Calculated properties

formula; system; theory; remark; C Bader charge (ground state) [e]; C Bader charge (core-hole state, incl. hole charge) [e]; screening electrons gained by the adsorbate with the core hole (Bader count, which overstates charge transfer); range of initial-state C 1s core-level shifts among like atoms (max − min) [eV]
dehydrated amorphous SiO₂ surface exposing strained silicon atoms and bearing 1.4 free OH groups per square nanometer; "C atom (in C11H13Hf; bonded to H, 2 C and Hf; one of 10 alike) of reacted HfCp2Me2 (split into C11H13Hf (on O) and CH3 (on Si)), areal coverage of 0.69 per square nanometer"; r2SCAN on r2SCAN+rVV10 geometries; "one small patch, and a learned potential made the glass; the surface is metastable, as it has a lower form; other products may be lower"; -0.17; -1.26; 0.10; 0.39